Simulation summary

1. reaction CH2CH* + O* → CH2C* + OH* on the Rh(100) surface: optB88-vdW//rev-vdW-DF2 (remark: the same calculation in rev-vdW-DF2 missed its lab check) E_a relative to separately adsorbed reactants 0.93 eV
2. reaction Ir(EtCp)(cod)* + O* → Ir(cyclo[CH2CH2CHCHCH2CHCHCH])(EtCp)* + OH* on Ir(100), cod: 1,5-cyclooctadiene: optB88-vdW//rev-vdW-DF2 (remark: the same calculation in rev-vdW-DF2 missed its lab check) E_a relative to separately adsorbed reactants 1.09 eV
3. Langmuir–Hinshelwood step RuF5* + H* → RuF4* + HF* on the (0001) surface of Ru precovered with 11.8 H per nm², simulation cell of 1.02 nm² in the surface plane: r²SCAN+rVV10//rev-vdW-DF2 (remark: the same calculation in rev-vdW-DF2 missed its lab check on clean surfaces' barriers; only an estimate, as no saddle converged) E_a relative to separately adsorbed reactants 1.67 eV